Simulation summary

crystal; system; method; result
zinc-blende CdTe; Cl on the Te site (ClTe), charge state +1; r²SCAN; "Cd Bader charge (mean of 3 atoms, 2.9 Å from defect centre) 0.67 e; Bader partial charge q on one cadmium atom lying 3.0 Å from the defect center 0.67 e; Te Bader charge (mean of 11 atoms, 4.6 Å from defect centre) -0.59 e"
one Cd atom on a free-standing octahedral (1T) HfSe₂ monolayer missing one Se atom from the upper face and a nearest Se atom from the lower face; adsorbed state, relaxed; r2SCAN+rVV10; "Bader charge of Cd 0.01 e; r_min(Cd–Hf) 3.08 Å"